DFT results

PBEsol gives tantalum tungsten oxide (Ta2W2O11) [R-3m, #166] (remark: doubtful: it includes the strain energy of another functional's geometry) a formation energy per atom of -2.5 eV atom⁻¹. r2SCAN gives lithium silver indium oxide (LiAg2In3O6) [C2/m, #12] a formation energy per atom of -1.4 eV atom⁻¹.